Q: What does HSE06 give for a Ga-for-Al substitution (Ga_Al) in aluminum nitride?
A: The only stable charge state q is 0.00 e.

Task: estimate the HSE06 (relaxed in HSE06) result for H interstitial in amorphous In-Ga-O (In:Ga = 1:2) (mean over sites, Fermi level at the conduction band minimum, against ½H2) (remark: a learned potential made the glass; not checked against measurements).
Answer: formation energy in charge state +1 -0.48 eV and formation energy in charge state -1 (hydride configurations only for charge -1) 0.95 eV

Task: estimate the RPBE-D3//r2SCAN+rVV10 result for Hf(NEt2)4 adsorbed on amorphous Al2O3 with 7.2 OH per nm² (coverage 0.45 per nm², reacted: HfC16H41N4 (with H from the surface, on O)) (remark: not checked against measurements; one small patch, and a learned potential made the glass; the surface is metastable, as it has a lower form; other products may be lower).
Answer: E_ads for reactive adsorption from the gas phase (negative if exothermic) -2.42 eV

Task: estimate the rev-vdW-DF2 result for atomic H adsorbed on Si-terminated CoSi2(111) precovered with 7.2 I per nm² (1.12 nm² cell) (remark: this method missed its lab check on clean surfaces).
Answer: formation energy w.r.t. H2 gas -0.16 eV and weakening of adsorption relative to the clean surface (positive if weaker) 0.19 eV

Task: estimate the HSE06 result for a V_O centre in the near-interface region of the Al2O3/4H-SiC(0001) system (depth 2.2 Å in a-Al2O3 from interface 2 with the C face (000-1) of 4H-SiC, site with 3 Al neighbours) (remark: one site in one model; a metastable level; includes a wider rearrangement of the stack; not converged with the cell's size; a lower structure may be missing; this method missed its lab check; includes rebonding).
Answer: optical transition level for charge +2 → +1 above EV of 4H-SiC 3.00 eV, structural relaxation energy after vertical charging, q = +2 to q = +1 1.26 eV, optical transition level for charge +1 → +2 above EV of 4H-SiC 0.34 eV, structural relaxation energy after vertical charging, q = +1 to q = +2 1.40 eV and 1D configuration coordinate offset ΔQ, charge states +2/+1 3.9 amu^½ Å

Task: estimate the rev-vdW-DF2 result for CH3CH(CH3)NCHCHNC(CH2)CH3 on the mixed aluminum/cobalt-terminated CoAl (110) surface (remark: this method missed its lab check on binding energies).
Answer: adsorption free energy in the harmonic approximation at 200 °C and 10 Pa -2.32 eV, adsorption free energy in the harmonic approximation at 300 °C and 10 Pa -1.97 eV and adsorption free energy in the harmonic approximation at 400 °C and 10 Pa -1.62 eV

Task: estimate the ωB97M-V/SMD//B3LYP-D4 result for the fourth intermediate in the aqueous cleavage of the Si-O bond of Si(OH)3-OGa(OH)2(H2O) (a cluster model of a silicate of Ga) by HF with H3O⁺ (3 further explicit waters, etchant at 1 mol/L, its parts already together, associative path; at this point: adduct).
Answer: Si-O Wiberg bond order (bond to the leaving group) 0.44, charge of the central Si in Knizia's intrinsic atomic orbital scheme 1.93 e, IAO partial charge of the leaving oxygen atom -0.83 e and bond order (Wiberg) of the new Si–F linkage 0.51

Q: What does ωB97M-V//ωB97X-D3(BJ) give for gaseous CH3OSi(CH3)OSi(CH3)2OCH3 (remark: not checked against measurements)?
A: The adiabatic electron affinity Eea is 1.38 eV.

Task: estimate the PBE0-D3(BJ) on r2SCAN+rVV10 geometries result for the reaction Ti-O + H2O → Ti-OH + H-O of one molecule with one Ti-O bond in amorphous SrTiO3 (at one 1.8 Å bond picked for a low transition state, with the attacked Ti bonded to 5 O, and the leaving O to 1 Ti and 3 Sr at angles of 100°, 100° and 106° to the bond) (remark: a learned potential made the glass; the attacked bond doesn't fully break).
Answer: computed cell bandgap at the Γ point after the reaction 5.55 eV

Q: What does r2SCAN give for polar orthorhombic (Pca21) ZrO2 with Sr on 6.25% of the cation sites and Mo on 6.25% of the cation sites (stress-free, one quasi-random Zr28Sr2Mo2O64 cell) (remark: the polar phase is strongly distorted; functionals disagree widely)?
A: The mean static relative permittivity at constant strain is 55.6, the κ along the long axis a (static, fixed strain) is 23.5, the static dielectric constant along b at fixed strain is 35.7 and the static dielectric constant along the polar c axis at fixed strain is 107.8.

Task: estimate the optB88-vdW//rev-vdW-DF2 result for the reaction cyclo[CH(SiI2)CHCHCHCH]* → (Cp)* + SiI2* on Si-terminated TaSi2(10-12) (remark: the same calculation in rev-vdW-DF2 missed its lab check).
Answer: energy barrier for the surface reaction from the adsorbed initial state 1.15 eV

Task: estimate the r2SCAN ΔSCF on r2SCAN+rVV10 geometries result for a surface Ga atom (bonded to 3 As, and to N of the adsorbate; 0.1 Å below the adsorbate-free surface's top heavy atom; one of 2 alike) beside the adsorbed product of the step Hf(NMe2)4 → Hf(NMe2)3* + NMe2* on bare GaAs(110) surface (surface concentration Γ = 0.74 nm⁻²) (remark: its lab check passed, but had no case like this; its calibration, in a metal, may not carry over; the product may have lower forms).
Answer: Ga 2p3/2 BE (vs. E_vac of the adsorbate-free surface, one-point calibration to experiment) 1121.59 eV